Within optB88-vdW, NaCl-type LaS ((001) biaxial strain, ε_∥ = +2%, ε_⊥ = 0) is found to have a density of states N(E) averaged over approximately E_F ± 0.2 eV of 0.519 states/eV per atom, a Fermi velocity averaged over the Fermi surface of 7.905 10⁵ m/s, a total energy per atom referenced to zero strain of 13.85 meV atom⁻¹ and an average in-plane stress (tensile positive) of 4.033 GPa.

Within rSCAN, W is found to have a computed band-gap energy of 0.00 eV. In experiments on it, the band gap is 0 eV (a metal, no gap).